Computed values

crystal; space group; case; method; shortest Cl-Al distance [Å]; shortest Cl-N distance [Å]; shortest Cl-Ti distance [Å]; distance of Cl from the nearest ideal N site (a vacated one) [Å]
TiAlN2; I41/amd; Cl migration by the interstitial mechanism, at rest Cl takes a site of N and pushes that atom out, at the highest saddle for diffusion within the (001) plane, Cl next to 2 Al and 4 N and 3 Ti, host N displaced off the lattice sites; r2SCAN; 2.06; 2.15; 2.19; 0.81